1. Cs2RbScF6 (Fm-3m), (110) surface, 13.2 Å film: vdW-DF2 ionization potential 7.48 eV
2. PtIn5(1 0 0) (P21/m, No. 11), film thickness 4.2 Å: HSE06 theoretical band gap 0.00 eV